- Y2HfTiO7 [Cm], biaxially strained by -3% in the (010) plane, cell otherwise fixed: DFT (PBE) (remark: doubtful) electron effective mass 5.12 m_e
- B-tantalum(V) oxide, (001) in-plane biaxial strain of +2.4%: r2SCAN meta-GGA (remark: doubtful) energy relative to the unstrained cell 11.57 meV/atom
- Zn2SSe [R3m], at 3 GPa: HSE06 hybrid DFT calculated smallest direct gap 2.643 eV
- ScAl2InO6 [R3]: BLYP calculated smallest direct gap 3.526 eV
- Zr6NiTe2 [P-62m]: DFT (PBEsol) density 7.754 g/cm³, mean distance to the nearest neighbour 2.788 Å, lattice constant a 7.632 Å, lattice constant c 3.656 Å, mean distance from the Ni site to its 6 nearest neighbours 2.587 Å
- Ga4As3P [Cm]: PBE+D3+SOC hole mass (harmonic mean over directions) 0.129 m_e
- PbSiF6 (lead fluosilicate) [R-3], (10-10) in-plane biaxial strain of +0.5%: DFT (PBEsol) volume 13.4 Å³/atom
- TiSiC2 [P63mc], +1.6% strain applied along the [0001] axis: DFT (PBEsol) energy relative to the unstrained cell 1.476 meV/atom, uniaxial stress, positive in tension 2.955 GPa
- Sc6InSnC2 [Fm-3m], +2% uniaxial strain along [110], other dimensions held: DFT (PBE) density of states within about 0.2 eV of the Fermi level 0.365 states/eV per atom, energy relative to the unstrained cell 4.449 meV/atom, uniaxial stress, positive in tension 3.927 GPa
- Ti3CoPd2Ge3 [Amm2]: DFT (PBE) density of states within about 0.2 eV of the Fermi level 0.780 states/eV per atom
- Ta3NbGe4 [Pmmm]: DFT (PBEsol) volume 17.9 Å³/atom
- Al3GaAs4 [R3m]: PET-MAD-S 1.6 (machine-learned potential) formation energy -0.57 eV/atom
- AgCrZrS4 [P2/m], in the unit cell of AgCrZrSe4: DFT (PBEsol) magnetic moment 0.43 μB/atom
- K3TaNb2O9 [Cmmm], +1% strain applied along the [010] axis: DFT (PBEsol) longest distance from Nb to its first shell of neighbours 2.000 Å, mean transverse strain -0.258 %
- chalcopyrite copper thiogallate, (100) in-plane biaxial strain of +1.2%: DFT-LDA calculated band gap 0.72 eV [expt.: unstrained CuGaS2 (I-42d): band gap = 2.33 eV]
- Sr2CaMoO6 [Fm-3m], on the lattice of Ba2CaMoO6: DFT (PBEsol) elastic constant C11 207.5 GPa, elastic constant C12 43.19 GPa, elastic constant C44 -57.43 GPa
- TiAl (titanium monoaluminide) [P-6m2], biaxially strained by +3% in the (0001) plane, cell otherwise fixed: MEAM (force field) lowest optical phonon at the zone centre (negative if imaginary) 226.6 cm⁻¹
- TiTaW2N4 [P2/m], at 2.5 gigapascals: LAK density of states within about 0.2 eV of the Fermi level 0.504 states/eV per atom
- InAl7N8 [Cm], +0.8% strain applied along the [100] axis: PET-OMat-S (machine-learned potential) volume 11.3 Å³/atom
- YBr [P-3m1], on the lattice of YI: rVV10 density of states within about 0.2 eV of the Fermi level 1.563 states/eV per atom, mean Fermi velocity 1.728 10⁵ m/s, elastic constant C11 28.65 GPa, elastic constant C12 15.39 GPa, elastic constant C13 -2.61 GPa, elastic constant C33 -3.91 GPa
- Y2InN3 [P-3m1], +2% uniaxial strain along [0001]: DFT-LDA mean transverse strain -0.420 %
- GeHf2O6 [C2]: DFT (PBEsol) electron effective mass 0.63 m_e
- Ti2AgCu [P4mm], (001) in-plane biaxial strain of -0.75%: EAM (force field) (remark: doubtful: it relaxed to a cell whose proportions differ from the given one's by over 8%) volume 16.4 Å³/atom
- PbSnSSe [R3m], (0001) in-plane biaxial strain of -1%: optB88-vdW volume 28.4 Å³/atom
- CsCuCl3 [P63/mmc]: r2SCAN meta-GGA calculated band gap 0.00 eV [expt.: CsCuCl3 (hexagonal, P6122): optical gap = 2.2 eV (film, 298 K, direct, UV-Vis Tauc plot)]
- Cd3MgS2Se2 [Cmm2]: DFT (PBEsol) (remark: doubtful) mean electronic relative permittivity 6.235, long-wavelength refractive index (mean over directions) 2.497
- Sn5CuO6 [Pmm2]: PBE+D3(BJ) density of states within about 0.4 eV of the Fermi level 0.175 states/eV per atom
- α-cristobalite germanium oxide, (110) in-plane biaxial strain of -0.8%: HSE06@PBE calculated band gap 5.30 eV [expt.: unstrained GeO2 (amorphous): optical gap = 5.6 eV (absorption edge, fused glass)]
- Zr2CN [R-3m], (0001) in-plane biaxial strain of -1%: PET-MAD-S 1.6 (machine-learned potential) energy relative to the unstrained cell 3.664 meV/atom, mean in-plane stress, positive in tension -4.717 GPa
- ZnPbO2 [P4mm], under uniaxial strain of +1.6% in the [110] direction, other dimensions fixed: HSE06@PBE calculated band gap 2.93 eV
- Ru3NiCuAl3 [Amm2]: MACE-MPA-0 (machine-learned potential) (remark: without LO-TO splitting) highest zone-center phonon 333 cm-1
- ScInO3 [C2/m], in the unit cell of GaInO3: optB86b-vdW hole mass (harmonic mean over directions) 2.165 m_e